PBEsol gives a 2D sheet of Cu₂SO a lattice constant a of 4.148 Å, a mean distance to the nearest neighbour of 2.119 Å, a height between the outermost atoms of 0.866 Å, a mean distance from O to its 4 nearest neighbours of 2.119 Å and a mean distance from S to its 4 nearest neighbours of 2.119 Å.
r2SCAN predicts that a 2D sheet of CrSeTe (P3m1) (N = 3 layers) (remark: doubtful) has a work function of 5.35 eV.
PBEsol predicts that a (11-20) slab of MgZnO₂ (P3m1) (film thickness 4.9 Å) has a mean distance to the nearest neighbour of 1.908 Å, a distance between the film's outermost nuclei of 3.296 Å and a shortest distance between two atoms of 1.868 Å.
PET-OMat-S (machine-learned potential) gives Ag₂S (Cmcm) a formation energy of -0.07 eV per atom. Measurements on Ag2S (α, orthorhombic, P21/c) find a formation enthalpy of -32.6 kJ/mol (298 K).
PBE gives the (100) surface of HfTiC (Cmmm) (14.1 Å film) a mean distance to the nearest neighbour of 2.165 Å, a distance between the film's outermost nuclei of 13.18 Å and a shortest distance between two atoms of 2.048 Å.
MACE-MPA-0 (machine-learned potential) gives Mg₃ZnSi₄O₁₂ (C2) (remark: doubtful: the cell and its end members may not have kept one structure) an energy of mixing from MgSiO3 and ZnSiO3 in the C2/c structure of 1.416 meV/atom.
PBE gives CoGa₂ (P4/mmm) a lattice constant a of 2.781 Å, a lattice constant c of 5.694 Å, a density of 7.482 g/cm³, a mean distance to the nearest neighbour of 2.511 Å and a shortest distance between two atoms of 2.511 Å.
PBEsol predicts that HfWO₅ (Pmc2₁) (remark: doubtful) has a hole mass (harmonic mean over directions) of 2.712 m_e.
LDA gives a (110) slab of Ta₂VC₃ (I4/mmm) (film thickness 4.4 Å) a work function of 3.71 eV.
PBE+D2 gives the (001) surface of Mg3Zn2O5 (Immm) (22.7 Å film) an electron affinity of 4.43 eV.
PBE predicts that the (110) surface of BeSnP2 (I-42d) (3.8 Å film) has an electron affinity of 4.25 eV.
PBE gives a (001) slab of Hf₃Co₂Ge₃ (Cmcm) (film thickness 13.2 Å) (remark: doubtful: it includes the strain energy of another functional's geometry) a surface energy of 1.58 J/m².